DFT results

Formula; System; Method; Remark; Effective coordination number averaged over Ge sites; ⟨d_bond⟩ of Ge [Å]; Average Bader charge of Ge [e]; Average change in bond vectors far from the dopants [Å]
isolated slab with 6 metal-atom layers built from bulk P21/c Hf₀.₅Zr₀.₅O₂ in the (001) orientation; Hf and Zr in alternate planes, 2×1 cell, bare, doped with 1 Ge for Hf per 53 Å² cell, dopants in the middle layers; r2SCAN+rVV10; not checked against measurements; 5.0; 1.882; 2.48; 0.05